Simulation summary

When Sb₃AlN₃P [No. 156] is calculated with DFT (PBEsol) (remark: without LO-TO splitting), the highest zone-center phonon is 649 cm-1. When W₂TiMoSe₈ [No. 25] (+1.5% shear, axes [010] and [100]) is calculated with rVV10 (remark: without LO-TO splitting), the highest zone-center phonon is 309 cm-1. We ran r2SCAN meta-GGA on Ti2Te [P63/mmc] (remark: without LO-TO splitting) and found that its highest zone-center phonon is 321 cm-1. We ran PET-OMAD-S (machine-learned potential) on InGa₅BAs₇ [No. 160] (remark: without LO-TO splitting) and found that its highest zone-center phonon is 611 cm-1. When CdRhNiTl [No. 216] is calculated with r2SCAN meta-GGA (remark: without LO-TO splitting), the highest zone-center phonon is 173 cm-1. We ran r2SCAN meta-GGA on Cu₂Au₂Ag [No. 15] (ε_biax = -0.75% in the (001) plane) (remark: without LO-TO splitting) and found that its highest zone-center phonon is 202 cm-1. We ran MACE-MPA-0 (machine-learned potential) on Ca₂HfTaSb₄ [No. 10] (remark: without LO-TO splitting) and found that its highest zone-center phonon is 199 cm-1. When Rh₇Ga [No. 225] (+2.4% [001] uniaxial strain) is calculated with PET-MAD-S 1.6 (machine-learned potential) (remark: without LO-TO splitting), the highest zone-center phonon is 265 cm-1.